{"compound": "Al3As2Sb", "space_group": "I-4m2, no. 119", "system": "point defect As_Sb⁰, calculated in a cell of 30 atoms", "method": "r²SCAN", "mean radial displacement of the defect's first coordination shell (positive outward) [Å]": -0.145, "displacement d_max of the most displaced host atom [Å]": 0.146}
{"compound": "Si4Ge3C", "space_group": "P-43m", "system": "neutral Si-on-C antisite, 32-atom cell", "method": "GGA-PBE", "mean radial displacement of the defect's first coordination shell (positive outward) [Å]": 0.356, "displacement d_max of the most displaced host atom [Å]": 0.356}